| Compound | Space group | Case | Theory | Strain energy E$_s$ [meV/atom] | Average in-plane stress (σ$_{xx}$ + σ$_{yy}$)/2 (tensile > 0) [GPa] |
|---|---|---|---|---|---|
| LiYS$_2$ | I4$_1$/amd | -1.6% isotropic strain within the (001) plane | SevenNet-l3i5 (machine-learned potential) | 5.681 | -2.818 |